Simulation summary

Q: What does LDA give for orthorhombic Pt3Pd5W (space group No. 44) (remark: doubtful: it includes the strain energy of another functional's geometry)?
A: The energy of mixing from WPt8 and WPd8 in the I4/mmm structure is -26.27 meV/atom.